Simulation summary

ordered InP$_{0.4}$As$_{0.6}$ [I-4m2]
functional: r2SCAN+D3(BJ)
conduction-band effective mass: 0.04 m₀

Y$_{2}$Si$_{2}$O$_{7}$ [Fd-3m]
functional: OFR2
conduction-band effective mass: 1.26 m₀

NaIrTe2 [P-3m1]
functional: HSE06
conduction-band effective mass: 0.26 m₀

LiTiNO [P-6m2]
functional: rMS-RPBEl
remark: doubtful
conduction-band effective mass: 0.73 m₀

CdAc2O4 [I4/mmm]
functional: N12
remark: doubtful
conduction-band effective mass: 0.55 m₀

BaPbBiTaO6 [Cm]
functional: r2SCAN+rVV10
conduction-band effective mass: 0.61 m₀

RhScAl$_{2}$S$_{6}$ (rhodium scandium aluminum sulfide) [R-3]
functional: HSE06
conduction-band effective mass: 0.79 m₀

Ga$_{2}$AlN$_{2}$P [Imm2]
functional: rMGGAC
conduction-band effective mass: 0.35 m₀

Cd$_{7}$Se$_{6}$Te [R3m]
functional: TASK
conduction-band effective mass: 0.14 m₀

SrRhO$_{6}$I [P312]
functional: r2SCAN+rVV10
conduction-band effective mass: 0.92 m₀

ordered CdSiP$_{1.5}$As$_{0.5}$ [C2]
functional: r2SCAN
conduction-band effective mass: 0.34 m₀

Zn$_{4}$SeS$_{3}$Cl$_{4}$ [P1]
functional: PBEsol
conduction-band effective mass: 0.48 m₀